Simulation summary

| Formula | Symmetry | Case | Functional | Remark | Result |
|---|---|---|---|---|---|
| YGa4AlN6 | Cm | - | r2SCAN | without LO-TO splitting | top zone-centre optical mode 752 cm^-1 |
| Pt4SSe4Te3 | P3m1 | +1.5% biaxial strain in the (0001) plane | PBE | doubtful: the average over energy may be far from the value at the Fermi level itself, and can even change the other way | density of electronic states g(E) within roughly 0.4 eV on either side of the Fermi level 0.310 states/eV per atom |
| cubic La2MgTl | Fm-3m, cubic | - | LDA (VWN) | - | density of electronic states g(E) within roughly 0.2 eV on either side of the Fermi level 0.978 states/eV per atom; average vF 2.380 10⁵ m/s |
| tetragonal BaSrOSe | P4/mmm, tetragonal | - | MACE-MPA-0+D3(BJ) (machine-learned potential) | without LO-TO splitting | top zone-centre optical mode 188 cm^-1 |